Calculated properties

## amorphous phase of InGaZnO4 (3 K/ps quench), Zn atom (bonded to 4 O; 2.42 Å from the defect) at interstitial H (charge +1; as a hydroxyl; nearest metals Zn at 2.4 Å, Zn at 2.5 Å, In at 2.6 Å, In at 2.8 Å and Ga at 3.3 Å)
r²SCAN results
remark: such values missed their lab check; a learned potential made the glass
QCC C_Q for Zn-67: 22.5 MHz
ηQ: 0.39